gaseous HfCl4(NCMe), name: (acetonitrile)tetrachlorohafnium; ωB97M-V//ωB97X-D3(BJ); rms radius of the anion orbital holding the extra electron after geometry relaxation: 2.0 angstrom
dissociative (e,2e) reaction of gas-phase SnOI2 leading to neutral SnOI and the I⁺ ion; CCSD(T)//ωB97X-D3(BJ) (remark: not checked against measurements); thermochemical onset at 0 K: 12.17 eV